Task: estimate the AMSET without the carriers' screening of phonons (r²SCAN's bands fitted to HSE06's, with spin-orbit coupling) result for Tl2MgSiTe4 in No. 121.
Answer: AMSET hole drift mobility at T = 900 K 3 cm²/Vs, (S²σ)_max for hole doping (AMSET, T = 900 K) 3.8 μW/(cm K²), Seebeck coefficient calculated with AMSET at 900 K and a hole concentration of 10¹⁹ cm⁻³ 441 μV K⁻¹, peak p-type ZT at 900 K with an assumed lattice thermal conductivity 0.28, μh (AMSET, 900 K, second-best axis) 4 cm²/Vs and 1/τ_POP (holes, pure crystal, 900 K) 595.9 per ps

Q: What does r²SCAN give for La3Al2 in Immm?
A: The bulk modulus B is 47 GPa.

Task: estimate the AMSET without the carriers' screening of phonons (r²SCAN's bands fitted to HSE06's, with spin-orbit coupling) result for Sr3In2P4 in No. 58.
Answer: AMSET hole drift mobility at T = 600 K 14 cm²/Vs, (S²σ)_max for hole doping (AMSET, T = 600 K) 5.9 μW/(cm K²), Seebeck coefficient calculated with AMSET at 600 K and a hole concentration of 10¹⁹ cm⁻³ 363 μV K⁻¹, peak p-type ZT at 600 K with an assumed lattice thermal conductivity 0.29, μh (AMSET, 600 K, second-best axis) 11 cm²/Vs and 1/τ_POP (holes, pure crystal, 600 K) 185.7 per ps

Task: estimate the r²SCAN+rVV10 result for Sc5SbTe4 in No. 166.
Answer: magnetic moment per atom 0.00 Bohr magnetons per atom

Task: estimate the HSE result for CaTi2SnO6 in No. 26.
Answer: theoretical minimum direct energy gap 2.70 eV

Task: estimate the r²SCAN+rVV10 result for the (01-12) surface of GeSb3Te6 in R3.
Answer: E_surf 0.24 J m-2

Task: estimate the r²SCAN result for TiNb4C4 in No. 12 (spin-orbit: if heavy).
Answer: phonon-limited resistivity at 300 K along the most conductive direction (r2SCAN, with any spin-orbit correction) 17.83 μΩ cm, r2SCAN electrical resistivity anisotropy ratio (max/min, including any SOC correction) 1.79, r2SCAN Ziman electron-phonon resistivity at 77 K, SOC-corrected where applicable 1.79 μΩ cm, r2SCAN phonon-limited temperature coefficient of resistivity α at 300 K with any correction for spin-orbit coupling 0.450 % per K, electron Drude lifetime τD at T = 300 K from r2SCAN, with spin–orbit correction if any 16.3 fs and Drude plasma frequency from r2SCAN, SOC-corrected where applicable 3.71 eV

Q: What does r²SCAN give for Y4Au3Ge in No. 25?
A: The bulk modulus B is 88 GPa.